Computed values

compound	symmetry	system	theory	remark	result
Ti₃B₂Si	P6₃/mmc	+1.6% equibiaxial strain in (0001)	CHGNet 0.3.0 (machine-learned potential)	-	volume 13.2 Å³/atom
scheelite-type calcium selenate	-	same cell size and shape as CaMoO₄	PBEsol	without LO-TO splitting	top optical phonon 814 cm-1
InSbSTe₂	R3m	-	r²SCAN	doubtful: it includes the strain energy of another functional's geometry	energy of formation -0.30 eV/atom
Ge₄S₂SeTe	Pm	-	HSE06@PBE	-	calculated smallest direct gap 1.138 eV
In₂BAlN₄	Cm	-	PBE+D2	doubtful: it includes the strain energy of another functional's geometry	energy of formation -0.30 eV/atom
TaNb₄N₅	P-6m2	-	PBE	-	energy of formation -1.17 eV/atom
NaTaN2	R-3m	on the lattice of CuTaN2	PBE	-	mean electron mass 0.80 m_e
Zr₂Nb₃C₂N₃	R3m	+2% equibiaxial strain in (11-20)	r²SCAN	-	lattice constant c 39.77 Å; density 7.387 g/cm³; mean distance to the nearest neighbour 2.242 Å; shortest distance from Nb to its first shell of neighbours 2.201 Å; longest distance from Nb to its first shell of neighbours 2.380 Å; strain normal to the (11-20) plane -1.210 %
WMoCo₆	P-6m2	pressurized to 10 GPa	r²SCAN	doubtful	volume 10.9 Å³/atom
Ni2AlFe	P4/mmm	-	PET-OMat-S (machine-learned potential)	-	elastic constant C44 126.1 GPa; Poisson's ratio (Hill average) 0.303; longitudinal speed of sound in a polycrystal 6.080 km/s; transverse speed of sound in a polycrystal 3.234 km/s; elastic Debye temperature 474.0 K
Sc₂InGaAl₂N₆	C2	-	PBEsol	-	volume 10.3 Å³/atom
Pb₄CdSeTe₄	R3m	-	PBE	-	density 7.720 g/cm³; mean distance to the nearest neighbour 3.155 Å; lattice constant a 4.536 Å; lattice constant c 55.43 Å; mean distance from the Cd site to its 6 nearest neighbours 3.048 Å
TiSiC₂	Cm	same cell size and shape as HfSiC₂	TPSS	-	hole mass (harmonic mean over directions) 1.633 m_e
HfGe₂SiO₈	Pmm2	-	PBE	doubtful	hole mass (harmonic mean over directions) 2.770 m_e
SnGeSSe	Pm	+2% (001) biaxial strain, out-of-plane dimension fixed	rev-vdW-DF2	-	mean electron mass 0.38 m_e
Pb₂ZrHfO₆	Amm2	-	PBE	doubtful: it includes the strain energy of another functional's geometry	energy of formation -2.50 eV/atom